Computed values

hydroxylated anatase TiO$_{2}$(001) surface (4.7 terminal OH/nm²), C atom (bonded to 2 H and 2 C; one of 4 alike) of intact adsorbed HexSH, areal coverage of 0.78 per square nanometer
functional: r2SCAN on r2SCAN+rVV10 geometries
remark: the real surface's full reconstruction is left out
initial-state Bader charge of C (no core hole): 0.09 e
QTAIM charge of C in the presence of the core hole, including the hole's charge: -1.04 e
adsorbate Bader electron gain in the core-hole state (overstates charge transfer): 0.08
CLS_max − CLS_min for C 1s over like atoms (initial state): 0.60 eV

clean β-Si$_{3}$N$_{4}$(0001) slab, C atom (bonded to 2 H, N and C; C-N 1.52 Å, C-C 1.52 Å; one of 3 alike) of intact adsorbed SiH2(NEt2)2, areal coverage of 0.67 per square nanometer
functional: r2SCAN on r2SCAN+rVV10 geometries
remark: the surface is metastable, as it has a lower form; partly dissociated, with a bond stretched by over 18%; at best metastable, as a reacted form is lower
initial-state Bader charge of C (no core hole): 0.25 e
QTAIM charge of C in the presence of the core hole, including the hole's charge: -0.80 e
adsorbate Bader electron gain in the core-hole state (overstates charge transfer): 0.15
CLS_max − CLS_min for C 1s over like atoms (initial state): 0.21 eV

bare β-Ga2O3(010), C atom (in C4F5; bonded to F and C, and to O of the surface) of reacted hexafluorobutadiene (split into F (on Ga) and C4F5 (on Ga and O)), coverage 0.73 per nm²
functional: r2SCAN on r2SCAN+rVV10 geometries
remark: the surface is metastable, as it has a lower form; other products may be lower
initial-state Bader charge of C (no core hole): 1.64 e

HfO$_{2}$(001) (monoclinic, aminated, 3.8 bridging NH$_{2}$ + 3.8 bridging OH per nm²), C atom (in C6O6W; bonded to O and W, and to N of the surface) of reacted W(CO)6 (turned into C6H2NO6W (with NH2 from the slab, on Hf)), areal coverage of 0.95 per square nanometer
functional: r2SCAN on r2SCAN+rVV10 geometries
remark: the surface is metastable, as it has a lower form; other products may be lower; less sure, as electrons probably drifted into a level that the hole pulls down
QTAIM charge of C in the presence of the core hole, including the hole's charge: 0.16 e
adsorbate Bader electron gain in the core-hole state (overstates charge transfer): 0.86

α-cristobalite SiO$_{2}$(101) with OSiMe3 and OH coverages of 2.4 and 2.4 nm⁻², C atom (in a molecule with no bond to the surface; bonded to 2 H, C and P) of intact adsorbed BuPO3H2, areal coverage of 0.61 per square nanometer
functional: r2SCAN on r2SCAN+rVV10 geometries
remark: one of several forms of this termination
initial-state Bader charge of C (no core hole): -0.58 e
QTAIM charge of C in the presence of the core hole, including the hole's charge: -1.42 e
adsorbate Bader electron gain in the core-hole state (overstates charge transfer): 0.08

4H-SiC (P63mc), As on Si's site next to a vacancy of Si, 4H polytype, charge -3, on the Si site with 4 C at 1.88 to 1.89 Å and the Si site with 4 C at 1.89 to 1.90 Å, atom: C with 3 Si at 1.77 Å, 2.1 Å from the defect
functional: r2SCAN
ground-state partial charge on carbon from Bader analysis: -2.65 e
C Bader charge variation ΔQ with respect to the perfect lattice: 0.08 e